Calculated properties

compound & space group & system & functional & remark & result \\
\hline
indium antimonide-I & - & substitutional Zn on the In site (Zn_In), site fraction 1/16 & LDA & doubtful: it includes the strain energy of another functional's geometry & substitution energy 0.52 eV \\
Mg2Cd3Te5 & Imm2 & (100) surface, 4.6 Å film & r²SCAN & - & CBM depth below vacuum 3.10 eV \\